Calculated properties

transition-state theory on r2SCAN+rVV10 (no better than guessing on published processes) gives the initial uptake of tetrakis(tert-butoxo)hafnium after the inhibitor bis(dimethylamino)dimethylsilane (100 Pa; a full layer wherever it stays) on clean (111) surface of copper in comparison with amorphous SiO₂ bearing 4.1 OH per square nanometer (precursor at 10 Pa) (remark: this method missed its lab check on sticking probabilities; first steps on ideal surfaces, not a film's selectivity; one patch of a glass that a learned potential made; the limits are for a further step that takes 1 s or no time; the slab has a lower form; this approach missed its lab check on selectivity; uptake on SiO2 may be too high) a minimum log10 ratio of the uptake rate on Cu(111) to that on SiO₂ at 350 °C of 11.7 and an upper estimate of log10 of the uptake rate on Cu(111) relative to SiO₂ at 350 °C of 15.4.